Computed values

Calculations on orthorhombic VMnCoCu in Pmmm with DFT (LDA) (remark: doubtful) yield a volume per atom of 10.8 A^3/atom.
With TM, we obtain for cubic Cs$_{3}$SF in Pm-3m (at the lattice parameters of Rb$_{3}$SF) an E$_{onset}$ (α = 10 μm⁻¹) of 3.087 eV, a reflectance at 589 nm of 14.53 %, a n at 589 nm of 2.232, an absorption index k at 589 nm of 0.000, a n at 193 nm of 1.581 and an absorption index k at 193 nm of 0.425.